First-principles data

non-crystalline HfO2 carrying 6.7 OH per nm² of surface, surface O atom (bonded to 2 H and Hf; donating an H bond to O; 0.1 Å below the adsorbate-free surface's top heavy atom) beside reacted SiMeCl3 (split into CH3Cl2Si (on O) and Cl (on Hf)), surface coverage 0.84 nm⁻² by PBEsol ΔSCF on r²SCAN+rVV10 geometries (remark: its lab check passed, but had no case like this; one small patch, and a learned potential made the glass; other products may be lower) => O 1s BE (vs. E_vac of the adsorbate-free surface, one-point calibration to experiment) 538.60 eV, O 1s chemical shift referenced to the substrate's own O 1s line 4.09 eV
clean monoclinic ZrO2(-111) surface, O atom (in C3H9OSi; bonded to Si, and to Zr of the surface) of reacted SiMe3(OH) (split into C3H9OSi (on Zr) and H (on O)), surface coverage 0.75 nm⁻² by r²SCAN ΔSCF on r²SCAN+rVV10 geometries (remark: its lab check passed, but had no case like this; other products may be lower) => O 1s BE (vs. E_vac of the adsorbate-free surface, one-point calibration to experiment) 535.15 eV, O 1s chemical shift referenced to the substrate's own O 1s line 0.00 eV, O 1s CLS in the initial-state approximation, relative to the substrate peak -0.72 eV, relaxation contribution to the O 1s chemical shift with respect to the substrate peak 0.72 eV
α-cristobalite SiO2(101) surface with 4.9 single silanol groups per nm², surface O atom (bonded to H and Si, and to Ga of the adsorbate; donating an H bond to O; 0.1 Å below the adsorbate-free surface's top heavy atom) beside the adsorbed product of the step O-GaMe2* + NH3 → O-GaMe(NH2)* + CH4 (earlier: GaMe3 binds at O-H and loses Me as CH4), surface coverage 0.61 nm⁻² by PBEsol ΔSCF on r²SCAN+rVV10 geometries (remark: its lab check passed, but had no case like this; the product may have lower forms) => O 1s BE (vs. E_vac of the adsorbate-free surface, one-point calibration to experiment) 539.31 eV, O 1s chemical shift referenced to the substrate's own O 1s line 1.37 eV